DFT results

Crystal, Symmetry, System, Method, Result
Al3Ge2NbO14Sr3, #150, -, HSE06, calculated lowest direct bandgap 5.676 eV
O8SrTiV2, #164, -, PET-MAD-S 1.6+D3(BJ) (machine-learned potential), mean atomic volume 14.4 Å³ per atom
GaB2N2P, Fmm2, -, r2SCAN+rVV10, electron effective mass 0.36 m_e
LiMgCoPb, F-43m, on the lattice of LiMgPtPb, PBEsol, incompressibility 36 GPa